formula & symmetry & system & method & remark & surface energy [J/m²] \\
\hline
monoclinic Cu$_3$O$_2$F$_2$(0 1 0) surface & P2$_1$/c, No. 14 & 6.0-Å-thick slab & GGA-PBEsol & doubtful & 0.68 \\
Pd5Ag2 & C2/c & (001) surface, 10.7 Å film & HSE & doubtful: it includes the strain energy of another functional's geometry & 1.41 \\
monoclinic Ag$_3$RbTe$_2$(1 1 0) surface & C2/m, No. 12 & 13.0-Å-thick slab & rev-vdW-DF2 & doubtful: it includes the strain energy of another functional's geometry & 0.38 \\
SrRhZnIn & R3m & (11-20) surface, 6.6 Å film & HSE & doubtful: it includes the strain energy of another functional's geometry & 0.82 \\
trigonal Zn$_2$MgSSe$_2$(11-20) surface & P3m1, No. 156 & 6.0-Å-thick slab & r²SCAN & - & 0.48 \\
tetragonal Al$_5$AgNi$_4$(1 1 0) surface & P4/mmm, No. 123 & 6.1-Å-thick slab & DFT-LDA & doubtful: it includes the strain energy of another functional's geometry & 1.80 \\
orthorhombic Co$_4$IrRu(0 1 0) surface & Amm2, No. 38 & 7.8-Å-thick slab & GGA-PBEsol & - & 3.13 \\
Co3Pt4Ni2 & C2/m & (100) surface, 7.8 Å film & r²SCAN & - & 2.10 \\
orthorhombic ZrHf$_2$N(1 1 0) surface & Pnna, No. 52 & 9.4-Å-thick slab & HSE & doubtful: it includes the strain energy of another functional's geometry & 2.27 \\
TiRu4Ge3 & I4/mmm & (100) surface, 8.5 Å film & HSE & doubtful: it includes the strain energy of another functional's geometry & 1.84 \\
trigonal RuCrMo$_2$N$_4$(10-10) surface & P-3m1, No. 164 & 4.9-Å-thick slab & r²SCAN & doubtful: the reference from which the result counts may be unsound & 1.40 \\
Ni2Zr3Ge4 & C2/m & (010) surface, 6.0 Å film & r²SCAN & - & 1.65 \\
tetragonal Al$_3$Pt$_2$Rh(1 1 0) surface & P4/mmm, No. 123 & 4.1-Å-thick slab & optB86b-vdW & doubtful: it includes the strain energy of another functional's geometry & 1.82 \\
RaSnF6 & R-3 & (11-20) surface, 7.6 Å film & HISS+SOC & doubtful: it includes the strain energy of another functional's geometry & 0.20 \\
trigonal Bi$_2$Ti$_6$N(0001) surface & P-3m1, No. 164 & 19.2-Å-thick slab & r²SCAN & - & 1.52 \\
YbH2O2Cl & P21/m & (010) surface, 7.0 Å film & r²SCAN+D3(BJ) & doubtful: it includes the strain energy of another functional's geometry & 0.76 \\
SrMg2InSn & I4mm & (100) surface, 11.7 Å film & r²SCAN+SOC & doubtful: it includes the strain energy of another functional's geometry & 0.83 \\
monoclinic InZr$_3$C(1 1 0) surface & C2/m, No. 12 & 8.4-Å-thick slab & DFT-LDA & doubtful: it includes the strain energy of another functional's geometry & 1.98 \\
tetragonal AuFe$_2$Zr$_3$(1 0 1) surface & P4/mmm, No. 123 & 11.8-Å-thick slab & EAM (force field) & - & 1.97 \\
Y2AuAg3 & P4mm & (110) surface, 7.8 Å film & PET-OMAD-S (machine-learned potential) & - & 0.97 \\
BaCrS2 & P4/nmm & (100) surface, 4.5 Å film & r²SCAN & doubtful: it includes the strain energy of another functional's geometry & 0.58 \\
monoclinic In$_5$NP$_2$As$_2$(0 1 0) surface & Cm, No. 8 & 8.2-Å-thick slab & r²SCAN & - & 0.61 \\
B19 TiAu & Pmma & (100) surface, 9.2 Å film & HSE & doubtful: it includes the strain energy of another functional's geometry & 1.63 \\
tetragonal CuAu$_2$Sc$_3$(1 1 0) surface & P4/mmm, No. 123 & 9.4-Å-thick slab & HSE12s & doubtful: it includes the strain energy of another functional's geometry & 1.29 \\
tetragonal Y$_3$Te$_2$Se(1 1 0) surface & I4/mmm, No. 139 & 11.8-Å-thick slab & r²SCAN & - & 0.36 \\
monoclinic VTiSi$_4$(0 0 1) surface & C2/m, No. 12 & 7.1-Å-thick slab & DFT-LDA & doubtful: it includes the strain energy of another functional's geometry & 1.74 \\
orthorhombic La$_2$MgO$_4$(1 1 0) surface & Cmce, No. 64 & 5.0-Å-thick slab & GGA-PBEsol & - & 1.11 \\
orthorhombic Sr$_3$SSe$_2$(0 1 0) surface & Immm, No. 71 & 9.2-Å-thick slab & GGA-PBEsol & - & 0.40 \\
Zr3Ga5 & Cmcm & (110) surface, 11.0 Å film & HISS & doubtful: it includes the strain energy of another functional's geometry & 1.79 \\
rhombohedral Nb$_3$TiC$_3$(11-20) surface & R3m, No. 160 & 4.6-Å-thick slab & HSE & doubtful: it includes the strain energy of another functional's geometry & 3.25 \\
orthorhombic Co$_3$Mn$_2$Si(0 1 0) surface & Cmmm, No. 65 & 6.0-Å-thick slab & HISS & doubtful: it includes the strain energy of another functional's geometry & 1.51 \\
tetragonal AlFe$_2$(0 0 1) surface & I4$_1$/amd, No. 141 & 16.7-Å-thick slab & r²SCAN & - & 1.83 \\